[PET-OMat-S (machine-learned potential)] In2Ga2SSe3, atomically thin sheet, biaxially strained in plane by +1.5%: energy relative to the unstrained cell = 3.257 meV/atom, mean in-plane stress, positive in tension = 1.022 N/m
[EAM (force field)] Ni6CuAl in P4/mmm, tetragonal, strained +1.8% in shear between [001] and [110]: energy relative to the unstrained cell = 1.054 meV/atom, shear stress = 1.620 GPa
[GFN1-xTB (tight binding)] alpha-Ti in P63/mmc, +1.8% shear strain between [0001] and [1-100]: energy relative to the unstrained cell = 0.831 meV/atom, shear stress = 0.831 GPa
[PBE] Ti2Pt2SiGe in P-4m2, -2.4% uniaxial strain along [100]: energy relative to the unstrained cell = 5.760 meV/atom, uniaxial stress, positive in tension = -4.254 GPa
[PET-OMAD-S (machine-learned potential)] In2PSb in R3m, rhombohedral, ε_biax = +1.6% in the (11-20) plane: energy relative to the unstrained cell = 4.425 meV/atom, mean in-plane stress, positive in tension = 1.439 GPa
[rigid-ion Morse (force field)] TiSiO4 (titanium orthosilicate) in Pmma, orthorhombic, ε_biax = +2.25% in the (001) plane: energy relative to the unstrained cell = 5.691 meV/atom, mean in-plane stress, positive in tension = 2.015 GPa
[PBEsol] La3YO6 in Pm, monoclinic, ε_biax = -0.5% in the (001) plane: energy relative to the unstrained cell = 0.341 meV/atom, mean in-plane stress, positive in tension = -0.588 GPa
[rev-vdW-DF2] W4SeTe7 in P3m1, trigonal, ε_biax = -2% in the (0001) plane: energy relative to the unstrained cell = 10.59 meV/atom, mean in-plane stress, positive in tension = -3.495 GPa
[MACE-MPA-0 (machine-learned potential)] BaSrTi2O6 (BST50) in Cm, monoclinic, strained +5.4% in shear between [100] and [010]: energy relative to the unstrained cell = 3.002 meV/atom, shear stress = 1.703 GPa
[PET-OMAD-S (machine-learned potential)] In2SbBi in R3m, +0.8% biaxial strain in the (0001) plane: energy relative to the unstrained cell = 1.107 meV/atom, mean in-plane stress, positive in tension = 0.604 GPa
[PBE] CdHgBr4, sheet, +1.6% uniaxial strain in its plane, at right angles to a shortest lattice vector: energy relative to the unstrained cell = 0.463 meV/atom, uniaxial stress, positive in tension = 0.235 N/m
[PET-OMat-S (machine-learned potential)] YSc4N5 in Immm, orthorhombic, ε_biax = +1.5% in the (001) plane: energy relative to the unstrained cell = 7.080 meV/atom, mean in-plane stress, positive in tension = 6.069 GPa
[PET-OMat-S (machine-learned potential)] CoNi3Al4 in P4/mmm, tetragonal, +1.5% biaxial (001) strain at constant perpendicular cell length: energy relative to the unstrained cell = 5.435 meV/atom, mean in-plane stress, positive in tension = 4.695 GPa
[PET-OMat-S (machine-learned potential)] Ti4NiP in P4/mcc, tetragonal, ε_biax = +0.75% in the (100) plane: energy relative to the unstrained cell = 0.962 meV/atom, mean in-plane stress, positive in tension = 1.401 GPa
[MACE-MPA-0 (machine-learned potential)] WMo6C7 in P-6m2, hexagonal, ε_biax = +0.8% in the (11-20) plane: energy relative to the unstrained cell = 2.984 meV/atom, mean in-plane stress, positive in tension = 5.798 GPa
[PBEsol] O3-NaCoO2 in R-3m, +3% uniaxial strain along [1-100]: energy relative to the unstrained cell = 6.925 meV/atom, uniaxial stress, positive in tension = 8.186 GPa